Computed values

Within r2SCAN, SrMgGe2O6 (C2/c) (at 600 K) is found to have a median MFP of heat-carrying phonons of 17 nm, a median group velocity vg of the heat carriers of 3.0 km/s and a median relaxation time of heat-carrying phonons of 4.7 ps.
Within r2SCAN, high-pressure orthorhombic iron tetraphosphide is found to have a dominant Raman mode frequency of 288 1/cm, an integrated intensity of the strongest Raman line as a percentage of the total of 20, a Raman scattering efficiency of the most intense mode of 3800 ×10⁻⁹ per cm per sr, a differential Raman cross section per unit volume summed over all lines of 19000 ×10⁻⁹ per cm per sr and an orientationally averaged clamped-ion permittivity of 17.25.
Within HSE06, Ba3SrNb2O9 (P-3m1) is found to have a high-frequency relative permittivity of 4.01, a refractive index n of 2.00, a double refraction of 0.079, a below-gap reflectance of 0.111 and an electronic polarisability of 28.1 Å³ per formula unit.
Within r2SCAN with spin–orbit coupling, hole carriers in hexagonal KAs₄O₆Cl (P6/mmm) is found to have a thermoelectric power at room temperature and a carrier density of 1e+18 cm⁻³ of 698 μV K⁻¹, a thermoelectric power at room temperature and a carrier density of 1e+19 cm⁻³ of 500 μV K⁻¹, a thermoelectric power at room temperature and a carrier density of 1e+20 cm⁻³ of 303 μV K⁻¹ and a thermoelectric power at room temperature and a carrier density of 1e+21 cm⁻³ of 118 μV K⁻¹.
tetragonal BaMgGe (P4/nmm) was studied in r2SCAN with spin–orbit coupling (remark: The undoped crystal's own electrons and holes change the coefficient by 10 μV/K or more up to 10²⁰ per cm³ at 300 K, up to 10²⁰ at 600 K and up to 10²¹ at 900 K, and the second set's often at heavier doping and lower temperature too. Those values hang on the overlap, and on giving electrons and holes the same relaxation time. r2SCAN can close a real gap. HSE06 gives these bands no gap), where its a-axis Seebeck coefficient αa (undoped, T = 300 K) equals 18 μV K⁻¹, its a-axis Seebeck coefficient αa (undoped, T = 600 K) equals 32 μV K⁻¹, its a-axis Seebeck coefficient αa (undoped, T = 900 K) equals 39 μV K⁻¹, its Seebeck coefficient Sc of the undoped material at room temperature equals -10 μV K⁻¹, its Seebeck coefficient Sc of the undoped material at 600 K equals -24 μV K⁻¹ and its Seebeck coefficient Sc of the undoped material at 900 K equals -40 μV K⁻¹.
Hole carriers in orthorhombic thallium(I) metavanadate (Pbcm) was studied in r2SCAN with spin–orbit coupling, where its thermoelectric power at 600 K and a carrier density of 1e+18 cm⁻³ equals 779 μV K⁻¹, its thermoelectric power at 600 K and a carrier density of 1e+19 cm⁻³ equals 581 μV K⁻¹, its thermoelectric power at 600 K and a carrier density of 1e+20 cm⁻³ equals 383 μV K⁻¹ and its thermoelectric power at 600 K and a carrier density of 1e+21 cm⁻³ equals 187 μV K⁻¹.
3R-WS2 (R3m) was studied in r2SCAN, where its CBM shift per unit temperature at room temperature excluding lattice expansion equals -0.20 meV/K, its ZPR_c at fixed lattice constants equals -36 meV and its fixed-lattice ΔE_CBM(300 K) equals -73 meV.
rock-salt strontium polonide was studied in r2SCAN+rVV10 and r2SCAN, where its strongest infrared line wavenumber equals 108 1/cm, its integrated molar absorption coefficient of the strongest IR band equals 263 km/mol, its total integrated IR intensity equals 263 km/mol and its largest ωLO among the polar modes equals 144 1/cm.
Within r2SCAN with spin–orbit coupling, hole carriers in tetragonal Hf₂TiO₆ (P4₂/mnm) is found to have a thermoelectric power at 600 K and a carrier density of 1e+18 cm⁻³ of 675 μV K⁻¹, a thermoelectric power at 600 K and a carrier density of 1e+19 cm⁻³ of 477 μV K⁻¹, a thermoelectric power at 600 K and a carrier density of 1e+20 cm⁻³ of 281 μV K⁻¹ and a thermoelectric power at 600 K and a carrier density of 1e+21 cm⁻³ of 110 μV K⁻¹.
Within HSE06 with spin–orbit coupling, negative charge carriers (e⁻) in tetragonal La₃MoN₅ (I4/mcm) is found to have a peak thermoelectric power factor per relaxation time at room temperature of 14 ×10¹⁰ W/(m K² s), a peak thermoelectric power factor per relaxation time at 600 K of 33 ×10¹⁰ W/(m K² s) and a peak thermoelectric power factor per relaxation time at 900 K of 44 ×10¹⁰ W/(m K² s).
trigonal barium magnesium niobium oxide (P-3m1) was studied in r2SCAN, where its hole Fröhlich coupling constant equals 3.8 and its electron Fröhlich coupling constant equals 2.7.
Within r2SCAN+rVV10, monoclinic Tl₂PbZrS₄ (C2/c) is found to have a max. phonon frequency of 319 1/cm, a phonon band centre of 140 1/cm, a ΘD from the first moment of the phonon DOS of 268 K, a largest phonon band gap of 0 1/cm, an energy of zero-point lattice vibrations of 26.0 meV atom⁻¹ and a specific heat at constant volume at 298 K of 0.227 J g⁻¹ K⁻¹.
Within HSE06 with spin–orbit coupling, hole carriers in orthorhombic Ca(SCN)₂·2H₂O (Pnma) is found to have a peak thermoelectric power factor per relaxation time at room temperature of 21 ×10¹⁰ W/(m K² s), a peak thermoelectric power factor per relaxation time at 600 K of 37 ×10¹⁰ W/(m K² s) and a peak thermoelectric power factor per relaxation time at 900 K of 47 ×10¹⁰ W/(m K² s).
rhombohedral LiOsF₆ (R-3) was studied in r2SCAN, where its distance between the nearest osmium and fluorine atoms equals 1.89 Å and its distance between the nearest lithium and fluorine atoms equals 2.01 Å.
Within r2SCAN, hcp metallic silver is found to have a resistivity temperature coefficient α at room temperature of 0.35 % per K, a resistivity ρ at T = 77 K of 0.38 micro-ohm cm, an electrical resistivity ρ at room temperature of a 8 nm wire oriented along the most favourable of the three axes of 9.5 micro-ohm cm, a 300 K current-weighted mean free path of conduction electrons of 45 nm, a Drude scattering time τ at room temperature of 29 fs and an electronic contribution to the thermal conductivity at room temperature (Wiedemann–Franz law) of 380 W m-1 K-1.
Within r2SCAN+U, orthorhombic LiU₃O₈ (Amm2) (T = 600 K) is found to have a phonon frequency below which 50% of the heat is carried for a grain size of 100 nm of 70 1/cm and a phonon frequency below which 90% of the heat is carried for a grain size of 100 nm of 257 1/cm.
Within HSE06 with spin–orbit coupling, hole carriers in triclinic SrZn(OH)₄·H₂O (P-1) (remark: The holes are so heavy that they may hop rather than move in bands, which the calculation assumes) is found to have a peak thermoelectric power factor per relaxation time at room temperature of 14 ×10¹⁰ W/(m K² s), a peak thermoelectric power factor per relaxation time at 600 K of 17 ×10¹⁰ W/(m K² s) and a peak thermoelectric power factor per relaxation time at 900 K of 16 ×10¹⁰ W/(m K² s).
Within r2SCAN, D022 VAl3 (I4/mmm) (at 600 K) is found to have a median MFP of heat-carrying phonons of 16 nm, a median group velocity vg of the heat carriers of 4.0 km/s and a median relaxation time of heat-carrying phonons of 4.2 ps.
Holes in Ba5Ta2O9(O2) (C2/c) was studied in r2SCAN with spin–orbit coupling, where its thermoelectric power at room temperature and a carrier density of 1e+18 cm⁻³ equals 660 μV K⁻¹, its thermoelectric power at room temperature and a carrier density of 1e+19 cm⁻³ equals 462 μV K⁻¹, its thermoelectric power at room temperature and a carrier density of 1e+20 cm⁻³ equals 263 μV K⁻¹ and its thermoelectric power at room temperature and a carrier density of 1e+21 cm⁻³ equals 73 μV K⁻¹.
Within r2SCAN+rVV10 and HSE06, monoclinic C₅H₁₁CoNO₇S (P2₁) (remark: signs depend on the cell's orientation) is found to have an e14 of -0.03 C m⁻², an e16 of 0.00 C m⁻², an e21 of -0.07 C m⁻², an e22 of -0.01 C m⁻², an e23 of 0.03 C m⁻² and an e25 of 0.02 C m⁻².
Within HSE06 with spin–orbit coupling, hole carriers in rhombohedral HgCd₄S₅ (R3m) is found to have a thermoelectric power at 600 K and a carrier density of 1e+18 cm⁻³ of 619 μV K⁻¹, a thermoelectric power at 600 K and a carrier density of 1e+19 cm⁻³ of 421 μV K⁻¹, a thermoelectric power at 600 K and a carrier density of 1e+20 cm⁻³ of 224 μV K⁻¹ and a thermoelectric power at 600 K and a carrier density of 1e+21 cm⁻³ of 74 μV K⁻¹.
Within HSE06 with spin–orbit coupling, electrons in BaS (Pm-3m) is found to have a thermoelectric power at 600 K and a carrier density of 1e+18 cm⁻³ of -557 μV K⁻¹, a thermoelectric power at 600 K and a carrier density of 1e+19 cm⁻³ of -360 μV K⁻¹, a thermoelectric power at 600 K and a carrier density of 1e+20 cm⁻³ of -175 μV K⁻¹ and a thermoelectric power at 600 K and a carrier density of 1e+21 cm⁻³ of -53 μV K⁻¹.
K2Na4Be2O5 (P42/mnm) (at 300 K) was studied in r2SCAN, where its lattice thermal conductivity κL in the a direction equals 3.8 W m-1 K-1, its phonon thermal conductivity along b equals 3.8 W m-1 K-1 and its c-axis phonon thermal conductivity kph equals 2.0 W m-1 K-1.
Within HSE06, monoclinic Sr₄AlNbO₈ (P2₁/c) is found to have a high-frequency relative permittivity of 3.48, a refractive index n of 1.86, a double refraction of 0.022, a below-gap reflectance of 0.091 and an electronic polarisability of 22.0 Å³ per formula unit.